compound  symmetry  system  functional  remark  oxygen-17 hyperfine interaction tensor eigenvalue closest to zero [MHz]  ¹⁷O principal hyperfine coupling constant (middle by magnitude) [MHz]  largest-magnitude principal value of the ¹⁷O hyperfine tensor [MHz]  core correction A1c to the ¹⁷O Fermi-contact hyperfine coupling [MHz]
β-Ga₂O₃  No. 12  sulfur–beryllium defect pair (S_O–Be_Ga), charge 0, spin 1/2, on the Ga site with 4 O at a mean 1.84 Å and the O site with 3 Ga at a mean 1.91 Å, about Cs symmetry, nucleus: O with 1 Be at 1.61 Å and 2 Ga at 1.84 to 1.93 Å, 2.81 Å from the atom with the most spin, mean of 2 alike  HSE  this charge is never the stable one  -2.47  -2.64  -26.8  6.67
ZrSiO4  I41/amd  F on O's site next to La on Zr's site, charge -1, spin 1/2, about Cs symmetry, nucleus: O with 1 Si at 1.62 Å and 2 Zr at 2.06 to 2.35 Å, 2.35 Å from the atom with the most spin  HSE  this charge is never the stable one  -0.85  2.05  2.35  0.22
ZrHfO₄  No. 7  yttrium–gallium defect pair (Y_Zr–Ga_Hf), polar orthorhombic phase, Hf and Zr in alternate (001) planes, charge -1, spin 1/2, about C1 symmetry, nucleus: O with 1 Hf at 2.04 Å, 1 Ga at 2.06 Å and 1 Zr at 2.19 Å, 2.58 Å from the atom with the most spin  HSE  this charge is never the stable one  -1.58  -1.85  -38.5  10.2
α-quartz SiO₂  No. 154  lithium–aluminum defect pair (Liᵢ–Al_Si), charge +1, spin 1/2, about C1 symmetry, nucleus: O with 1 Si at 1.69 Å and 1 Al at 1.82 Å, with the most spin  HSE  HSE06, which gave the structure, may spread the hole too far  71.0  71.4  -284  98.8
corundum (Al₂O₃)  -  mercury on the aluminum site, charge +2, spin 1/2, about C1 symmetry, nucleus: O with 3 Al at 1.92 to 2.10 Å and 1 Hg at 2.05 Å, 2.69 Å from the atom with the most spin  HSE  -  0.94  1.37  -25.3  6.84
monoclinic ZrO₂  -  oxygen–hafnium defect pair (Oᵢ–Hf_Zr), charge +1, spin 1/2, about C1 symmetry, nucleus: O with 3 Zr at 2.07 to 2.15 Å and 1 O at 2.23 Å, 2.23 Å from the atom with the most spin  HSE  this charge is never the stable one  -0.06  -0.34  -90.5  25.8
MgO  -  vacancy–aluminum defect pair (V_Mg–Al_Mg), charge +1, spin 1, about C2v symmetry, nucleus: O with 5 Mg at 2.02 to 2.06 Å, 3.05 Å from the atom with the most spin, mean of 2 alike  HSE  -  1.87  -3.15  -8.51  4.14
rutile GeO2  P42/mnm  Si on Ge's site next to a vacancy of O, charge +1, spin 1/2, about C2v symmetry, nucleus: O with 1 Si at 1.76 Å and 2 Ge at 1.91 to 1.98 Å, 3.37 Å from the atom with the most spin, mean of 4 alike  HSE  this charge is never the stable one  -5.34  -5.35  -9.53  0.87
cubic Y₂O₃  -  vacancy–zirconium defect pair (V_Y–Zr_Y), charge -1, spin 1/2, on the Y site with 6 O at a mean 2.28 Å and the Y site with 6 O at a mean 2.28 Å, about C1 symmetry, nucleus: O with 4 Y at 2.26 to 2.37 Å, 2.76 Å from the atom with the most spin  HSE  this charge is never the stable one  1.28  1.34  -21.2  6.24
m-HfO₂  -  scandium–nitrogen defect pair (Sc_Hf–N_O), charge +1, spin 1/2, on the O site with 3 Hf at a mean 2.08 Å, about C1 symmetry, nucleus: O with 1 N at 1.39 Å, 2 Hf at 2.25 to 2.26 Å and 1 Sc at 2.26 Å, 1.39 Å from the atom with the most spin  HSE  -  7.02  10.6  -53.8  15.0
HfSiO₄  No. 141  phosphorus–phosphorus defect pair (P_Si–P_Si), charge -1, spin 1/2, about C1 symmetry, nucleus: O with 1 P at 1.74 Å and 2 Hf at 2.15 to 2.24 Å, 1.74 Å from the atom with the most spin  HSE  this charge is never the stable one  -65.7  -66.2  -96.1  6.87
ZnO  -  sodium–copper defect pair (Na_Zn–Cu_Zn), charge -1, spin 1/2, about Cs symmetry, nucleus: O with 3 Zn at 1.95 to 1.97 Å and 1 Cu at 2.00 Å, 2.0 Å from the atom with the most spin, mean of 2 alike  HSE  -  -10.6  -11.0  -33.8  5.67
hexagonal La2O3  P-3m1  Ni on La's site, charge -2, spin 1/2, about C1 symmetry, nucleus: O with 4 La at 2.32 to 2.69 Å, 3.36 Å from the atom with the most spin  HSE  -  -1.45  -1.50  -6.46  1.18
rutile TiO2  P42/mnm  Ag on Ti's site, charge -2, spin 1/2, about C2h symmetry, nucleus: O with 2 Ti at 1.87 to 1.92 Å and 1 Ag at 2.10 Å, 2.1 Å from the atom with the most spin, mean of 2 alike  HSE  -  -33.1  -34.3  -98.4  18.4